Simulation summary

[rev-vdW-DF2] WMoS2Se2 (P-6m2) (remark: doubtful): mh* (harmonic average over directions) = 0.661 m_e
[r²SCAN+D3(BJ)] Al2PAs (P3m1, trigonal), +3% uniaxial strain along [0001]: mh* (harmonic average over directions) = 0.382 m_e